DFT results

1. L10 FeNi (P4/mmm), Mn atom occupying a Fe lattice site, 1 in every 16 substituted: DFT (r2SCAN) density of states within about 0.4 eV of the Fermi energy 0.619 states/eV per atom, spin polarization near the Fermi level -57.48 %, total spin moment m_s of the cell 57.52 Bohr magnetons, maximum local spin moment 3.491 Bohr magnetons
2. Fe₂Hf₁₁Ni₂Zr (Amm2): SOGGA density of states within about 0.4 eV of the Fermi energy 1.025 states/eV per atom
3. Nb2C (P-3m1), Fe substituting for Nb, 1 in 18: HISS density of states within about 0.4 eV of the Fermi energy 0.246 states/eV per atom
4. BaCa2Mg9 (C2/m): optPBE-vdW density of states within about 0.4 eV of the Fermi energy 0.653 states/eV per atom
5. Cu₂Hf₃Zn₃ (P-62m), Cd atom occupying a Cu lattice site, 1 in every 6 substituted: DFT (PBEsol) density of states within about 0.4 eV of the Fermi energy 0.717 states/eV per atom
6. K3Na3Nb8P5O35 (R32): DFT (PBEsol) density of states within about 0.4 eV of the Fermi energy 0.152 states/eV per atom
7. Ag₃Al₅ (P4mm), Ge atom occupying an Al lattice site (site 5 of 5), 1 in every 20 substituted: HSEsol density of states within about 0.4 eV of the Fermi energy 0.288 states/eV per atom
8. HfZr2TiC2N2 (C2/m): DFT (PBEsol) density of states within about 0.4 eV of the Fermi energy 0.306 states/eV per atom, mixing enthalpy with respect to R-3m HfTi₃C₂N₂ and R-3m HfZr₃C₂N₂ 35.66 meV per atom
9. PdRu₃Sc₄ (P4/mmm), neutral Ru vacancy (site 2 of 3), 32 atoms/cell: DFT (PBEsol) density of states within about 0.4 eV of the Fermi energy 0.497 states/eV per atom
10. As₃Sc₅ (P6₃/mcm), neutral Sc vacancy (15-fold site), 48 atoms/cell: r2SCAN+SOC density of states within about 0.4 eV of the Fermi energy 0.723 states/eV per atom
11. Cu₅Si (Cm), neutral Cu vacancy (site 1 of 5), 36 atoms/cell: DFT (LDA) density of states within about 0.4 eV of the Fermi energy 0.301 states/eV per atom
12. Cu3V2O8 (P21/c), Se substituting for O (site 2 of 4), 1 in 16: DFT (PBEsol) (remark: not the ground state) density of states within about 0.4 eV of the Fermi energy 0.321 states/eV per atom, spin polarization near the Fermi level -33.44 %, total spin moment m_s of the cell 1.996 Bohr magnetons, maximum local spin moment 0.520 Bohr magnetons
13. Ir₂NbRh (P4/mmm): DFT (PBEsol) density of states within about 0.4 eV of the Fermi energy 0.466 states/eV per atom
14. GeLa₅Se₄ (I4/m): r2SCAN+rVV10+SOC density of states within about 0.4 eV of the Fermi energy 0.468 states/eV per atom
15. Ti4O5 (I4/m), Sb substituting for Ti, 1 in 16: DFT (PBEsol) density of states within about 0.4 eV of the Fermi energy 0.455 states/eV per atom
16. Ti3WAl2C2 (P3m1): DFT (PBEsol) density of states within about 0.4 eV of the Fermi energy 0.383 states/eV per atom
17. CGe₇Si₄ (Cm), neutral Ge vacancy (site 4 of 7), 36 atoms/cell: hybrid DFT (HSE06) density of states within about 0.4 eV of the Fermi energy 0.113 states/eV per atom
18. Hf₄N₈Zr₃ (C2/m), W atom occupying a Zr lattice site (site 2 of 2), 1 in every 6 substituted: hybrid DFT (HSE06) density of states within about 0.4 eV of the Fermi energy 0.199 states/eV per atom
19. P₂ScZr (R-3m): HISS density of states within about 0.4 eV of the Fermi energy 0.271 states/eV per atom
20. BiY₅Zn₂ (I4/mcm), neutral antisite Zn on the Y sublattice (14-fold site), 32 atoms/cell: hybrid DFT (HSE06) density of states within about 0.4 eV of the Fermi energy 0.549 states/eV per atom
21. Co₂Si₂Zr (I4/mmm), Au atom occupying a Co lattice site, 1 in every 10 substituted: DFT (r2SCAN) density of states within about 0.4 eV of the Fermi energy 0.540 states/eV per atom
22. MoMnNi14 (P4/mmm), Co substituting for Ni (site 1 of 5), 1 in 28: BEEF-vdW density of states within about 0.4 eV of the Fermi energy 1.343 states/eV per atom, spin polarization near the Fermi level -34.31 %, total spin moment m_s of the cell 18.6 Bohr magnetons, maximum local spin moment 3.353 Bohr magnetons
23. L11 CuPt (R-3m), Mo atom occupying a Pt lattice site, 1 in every 16 substituted: r2SCAN+SOC density of states within about 0.4 eV of the Fermi energy 0.535 states/eV per atom
24. MgRhSb (F-43m), Sn atom occupying a Mg lattice site, 1 in every 8 substituted: DFT (r2SCAN) density of states within about 0.4 eV of the Fermi energy 0.537 states/eV per atom
25. Al₄CoCu₅ (C2/m), neutral Cu vacancy (next to 6 Al and 4 Cu), 30 atoms/cell: DFT (r2SCAN) density of states within about 0.4 eV of the Fermi energy 0.372 states/eV per atom, spin polarization near the Fermi level -24.28 %, total spin moment m_s of the cell 4.888 Bohr magnetons, maximum local spin moment 1.694 Bohr magnetons
26. Sc4SnC2Sb (P-6m2): DFT (r2SCAN) density of states within about 0.4 eV of the Fermi energy 0.306 states/eV per atom
27. SbSc₅Sn₂ (I4/mcm), neutral interstitial H atom, 32 atoms/cell: DFT (PBEsol) density of states within about 0.4 eV of the Fermi energy 1.098 states/eV per atom
28. Ga₂S₂Te, Bi atom occupying a Te lattice site in a sheet, 1 in every 12 substituted: DFT (r2SCAN) density of states within about 0.4 eV of the Fermi energy 0.195 states/eV per atom
29. BaMg₆Sn₂ (P4/mmm), neutral antisite Sn on the Mg sublattice (14-fold site), 36 atoms/cell: DFT (PBEsol) density of states within about 0.4 eV of the Fermi energy 0.353 states/eV per atom
30. AuCa₃Ge₂Sn₃ (P31m), neutral Sn vacancy, 27 atoms/cell: DFT (LDA) density of states within about 0.4 eV of the Fermi energy 0.372 states/eV per atom
31. AsB₆N₃P₂ (P3m1), neutral N vacancy (site 3 of 3), 48 atoms/cell: v2-sregTM density of states within about 0.4 eV of the Fermi energy 0.078 states/eV per atom
32. BiSn₄Te₅ (R-3m), neutral antisite Bi on the Te sublattice (site 1 of 3), 30 atoms/cell: DFT (r2SCAN) density of states within about 0.4 eV of the Fermi energy 0.389 states/eV per atom